At the DD-PBE0 on HSE06 geometries level, a lithium–yttrium defect pair (Li_{i}–Y_{Hf}) in baddeleyite-type hafnium(IV) oxide (charge +1, spin 1/2, about C1 symmetry, nucleus: Hf with 7 O at 2.04 to 2.20 Å, 2.1 Å from the atom with the most spin) (remark: a lower, rearranged state exists; the isotropic part lacks core polarization) shows an isotropic ¹⁷⁷Hf hyperfine coupling a of -20.2 MHz and an axial ¹⁷⁷Hf hyperfine coupling b (A∥ = a + 2b) of -0.72 MHz.